Calculated properties

r2SCAN+rVV10 gives P-31m Li2ZrF6(10-10) on Pnma P2O5(100) a work of interfacial separation of 0.222 J m⁻², a shortest nearest-neighbour distance across the interface of 2.00 Å and an interfacial dipole shift of 0.256 eV.

r2SCAN+rVV10 predicts that YGe(001) on top of AlN(10-10) has a shortest nearest-neighbour distance across the interface of 2.25 Å and an interfacial dipole shift of -0.452 eV.

r2SCAN+rVV10 gives Rh2P(100) on top of BaO(100), coincidence cell 2 a shortest nearest-neighbour distance across the interface of 2.21 Å and an interfacial dipole shift of 2.92 eV.

a dielectric-dependent hybrid + spin-orbit coupling gives SrTiO3/LaAl0.25Sc0.75O3 on LaAl0.25Sc0.75O3(001) a ΔEv (SrTiO3 relative to LaAl0.25Sc0.75O3) of 0.281 eV, a theoretical band gap Eg of SrTiO3 of 3.37 eV and a theoretical band gap Eg of LaAl0.25Sc0.75O3 of 6.28 eV.

r2SCAN meta-GGA gives orthorhombic Mo2Ta3B2 (Cmmm, No. 65) a rigidity modulus of 139 GPa and an E of 355 GPa.

r2SCAN+rVV10 gives Fm-3m NaBr(110) on Pnnm InS(010), fit 2 a work of interfacial separation of 0.281 J m⁻², a shortest nearest-neighbour distance across the interface of 2.64 Å and an interfacial dipole shift of -1.72 eV.

r2SCAN+rVV10 with HSE06 band edges predicts that P6422 TaSi2(10-10) on Fm-3m CdF2(110) (remark: this method failed a lab check: a barrier's change between two metals on one substrate) has a ΦBn of 0.255 eV and a ΦBp of 4.97 eV.

r2SCAN+rVV10 gives tetragonal Cd6OS5 (P-4m2, No. 115) a net magnetization of 0.00 μB/atom.